tetragonal TiTa2Mo (P4/mmm) was studied in r2SCAN, where its number of 3d electrons per titanium atom in filled states equals 2.9, its centroid of the occupied Ti 3d PDOS (EF = 0) equals -1.19 eV, its number of 5d electrons per tantalum atom in filled states equals 4.0, its centroid of the occupied Ta 5d PDOS (EF = 0) equals -1.84 eV, its number of 4d electrons per molybdenum atom in filled states equals 5.4 and its centroid of the occupied Mo 4d PDOS (EF = 0) equals -2.08 eV.

cubic Ni6Ga2B (Fm-3m) was studied in r2SCAN, where its imaginary part of the interband dielectric function at 0.5 eV equals 14, its imaginary part of the interband dielectric function at 0.75 eV equals 56, its imaginary part of the interband dielectric function at 1 eV equals 84, its imaginary part of the interband dielectric function at 1.25 eV equals 44, its imaginary part of the interband dielectric function at 1.5 eV equals 29 and its imaginary part of the interband dielectric function at 2 eV equals 15.

Within r2SCAN, tetragonal CaCoNiAs2 (I-4m2) is found to have a 450 nm reflectance of 43 %, a 550 nm reflectance of 48 %, a 633 nm reflectance of 54 % and a 650 nm reflectance of 54 %.

Within r2SCAN+SOC, monoclinic CaIn2I2Br2 (C2/m) is found to have a magnitude of the valence-band spin splitting of 0.00 meV, a valence-band linear Rashba/Dresselhaus spin-splitting coefficient of 0.00 eV Å, a spin splitting of the conduction band of 0.00 meV and a conduction band spin splitting parameter αc of 0.00 eV Å.

Within r2SCAN, rhombohedral PbTa3(PO4)6 (R3) is found to have an E_hull of 5 meV/atom, an atomisation energy per atom of 5.92 eV per atom, a volumetric mass density of 4.46 g/cm³ and a ΔHf (incl. SOC) of -2.519 eV per atom.

monoclinic La6Rh2O (P2_1/c) was studied in r2SCAN, where its μ_Rh equals 0.03 μB.

RhAuSb4 (P21/c) was studied in r2SCAN, where its 4d-projected local density of states at the Fermi level per eV per rhodium atom equals 0.11, its 5d-projected local density of states at the Fermi level per eV per gold atom equals 0.040, its 5s-projected local density of states at the Fermi level per eV per antimony atom equals 0.020 and its 5p-projected local density of states at the Fermi level per eV per antimony atom equals 0.23.

tetragonal Ti4TaIn3 (I4/mmm) was studied in r2SCAN, where its Ta quadrupolar coupling magnitude equals 419 MHz and its highest zero-field quadrupole resonance frequency of the Ta nuclei equals 89.7 MHz.